{"compound": "NbMoSe4", "system": "sheet", "method": "PBE", "work function Φ [eV]": 5.45}
{"compound": "trigonal GeSi3", "space_group": "P3m1", "system": "neutral Ge vacancy defect (Vac_Ge), supercell of 36 atoms, under germanium-rich conditions", "method": "PET-OMat-S (machine-learned potential)", "defect formation enthalpy ΔH_f [eV]": 3.45}
{"compound": "SrH2", "system": "slab cut parallel to the (111) plane, t ≈ 10 Å, outermost H atoms replaced with Br", "method": "WC", "ionization potential [eV]": 6.48}
{"compound": "trigonal YF3(10-10) surface", "space_group": "P-3m1", "system": "slab thickness = 10.2 Å", "method": "PBEsol", "ionization potential [eV]": 8.90}
{"compound": "rhombohedral Ti4C3N", "space_group": "R-3m", "system": "S substitutional on N (S_N), on 1 of 4 sublattice sites", "method": "SevenNet-l3i5 (machine-learned potential)", "substitution energy E_sub [eV]": 1.59}
{"compound": "orthorhombic SnGeS2", "space_group": "Pmc2_1", "system": "two-dimensional crystal, 2-layer-thick film", "method": "rev-vdW-DF2", "energy of cleavage [J/m^2]": 0.57}
{"compound": "tetragonal BaZnPF(100) surface", "space_group": "P4/nmm", "system": "slab thickness = 4.2 Å", "method": "vdW-DF2", "surface energy [J/m^2]": 0.69}
{"compound": "hexagonal TaNbC2(11-20) surface", "space_group": "P-6m2", "system": "slab thickness = 3.7 Å", "method": "r2SCAN", "average DOS within approximately ±0.2 eV of the Fermi level [states/eV per atom]": 0.251}
{"compound": "trigonal LuF3", "space_group": "P-3c1", "system": "neutral F vacancy defect (Vac_F) (next to 9 F and 3 Lu), supercell of 24 atoms, under fluorine-rich conditions", "method": "revPBE+D3(BJ)", "remark": "doubtful: it includes the strain energy of another functional's geometry", "defect formation enthalpy ΔH_f [eV]": 6.28}
{"compound": "orthorhombic Sr4In2PN(010) surface", "space_group": "Amm2", "system": "slab thickness = 9.8 Å", "method": "PBE", "remark": "doubtful", "average DOS within approximately ±0.2 eV of the Fermi level [states/eV per atom]": 0.484}
{"compound": "orthorhombic Ni2InBi(100) surface", "space_group": "Pmn2_1", "system": "slab thickness = 4.1 Å", "method": "r2SCAN", "work function Φ [eV]": 4.08}
{"compound": "hexagonal Hf5Zr(11-20) surface", "space_group": "P-6m2", "system": "slab thickness = 9.5 Å", "method": "r2SCAN", "remark": "doubtful: it includes the strain energy of another functional's geometry", "surface energy [J/m^2]": 1.93}